DFT results

| Compound | Symmetry | expt. | Method | Random phase approximation (RPA) bulk modulus B [GPa] |
|---|---|---|---|---|
| AgGaTe2 | I-42d | bulk modulus = 35.7 GPa (chalcopyrite) | the RPA on the bulk modulus (on r2SCAN's orbitals) | 49 |